Compound & Space group & System & Method & Result \\
\hline
Mn-In compound Mn$_5$In & Cmmm & - & PET-OMat-S (machine-learned potential) & volume 13.0 Å³/atom \\
Cd$_3$ZnSeTe$_3$ & P3m1 & - & r2SCAN & calculated smallest direct gap 0.872 eV \\
CaGe$_4$O$_9$ & C2 & +1% biaxial strain in the (010) plane & r2SCAN-L & calculated band gap 3.38 eV \\
Zr-Co-Sn compound Zr$_3$Co$_2$Sn$_3$ & P$\bar{6}$2m & - & PBEsol & volume 18.5 Å³/atom \\
Cd4SeTeS2 & Amm2 & - & r2SCAN & lattice constant a 4.332 Å; lattice constant b 8.661 Å; lattice constant c 12.19 Å; density 5.230 g/cm³; mean distance to the nearest neighbour 2.607 Å; shortest distance from Se to its first shell of neighbours 2.662 Å \\
Rh-Pt-Cu-Ni compound RhPt$_2$Cu$_4$Ni & I4/mmm & - & WC & density of states within about 0.2 eV of the Fermi level 1.443 states/eV per atom \\
Cu$_3$AgGa$_2$Al$_2$Te$_8$ & C2 & -0.8% biaxial strain in the (001) plane & PBEsol & energy relative to the unstrained cell 1.113 meV/atom; mean in-plane stress, positive in tension -0.781 GPa \\
Na4MgSi2Se6 & C2 & -1% uniaxial strain along [100] & r2SCAN & electron effective mass 0.76 m_e \\